First-principles data

DFT-r2SCAN run on amorphous phase of In-Ga-Zn-O with 2:3:1 cation stoichiometry, In atom (bonded to 6 O; 3.87 Å from the defect) at interstitial H (charge -1; as H on metal; nearest metals Ga at 1.8 Å, In at 2.0 Å, Ga at 2.8 Å, Ga at 3.0 Å and Ga at 3.2 Å) (remark: not checked against measurements; a learned potential made the glass; usually not the lowest form at this charge; without the cell's charged background, about 0.2 eV higher per unit of positive charge; with the core hole its sign may differ) finished: initial-state In 1s binding-energy shift (relative to its element's mean in the defect-free film) = -0.41 eV, initial-state In 1s binding-energy shift (relative to the same atom without the defect) = 0.05 eV
DFT-r2SCAN run on amorphous In-Ga oxide (In:Ga = 2:1), In atom (bonded to 6 O; 3.07 Å from the defect) at interstitial H (charge -1; as a hydroxyl; nearest metals In at 2.4 Å, In at 2.6 Å, In at 2.7 Å, In at 2.8 Å and Ga at 3.1 Å) (remark: not checked against measurements; a learned potential made the glass; metals trap two of the electrons, and in HSE06 such forms are almost never as stable as charge +1; without the cell's charged background, about 0.2 eV higher per unit of positive charge; with the core hole its sign may differ) finished: initial-state In 1s binding-energy shift (relative to its element's mean in the defect-free film) = -0.04 eV, initial-state In 1s binding-energy shift (relative to the same atom without the defect) = -0.06 eV
DFT-r2SCAN run on amorphous phase of In-Ga-Zn-O with 2:2:1 cation stoichiometry, In atom (bonded to 6 O; 3.49 Å from the defect) at interstitial H (charge +1; as a hydroxyl; nearest metals In at 2.3 Å, Ga at 2.6 Å, In at 2.6 Å, In at 2.7 Å and Ga at 2.9 Å) (remark: not checked against measurements; a learned potential made the glass; without the cell's charged background, about 0.2 eV higher per unit of positive charge; with the core hole its sign may differ) finished: initial-state In 1s binding-energy shift (relative to its element's mean in the defect-free film) = -0.06 eV, initial-state In 1s binding-energy shift (relative to the same atom without the defect) = 0.00 eV
DFT-r2SCAN run on amorphous phase of In-Ga-Zn-O with 2:1:2 cation stoichiometry, In atom (bonded to 4 O; to 5 O without the defect; 2.42 Å from the defect) at an O vacancy (charge 0; the missing O was bonded to 3 In and 1 Ga; nearest metals Ga at 1.6 Å, In at 1.9 Å, In at 2.4 Å, In at 2.4 Å and Ga at 3.5 Å) (remark: not checked against measurements; a learned potential made the glass; with the core hole its sign may differ) finished: initial-state In 1s binding-energy shift (relative to its element's mean in the defect-free film) = 0.44 eV, initial-state In 1s binding-energy shift (relative to the same atom without the defect) = 0.36 eV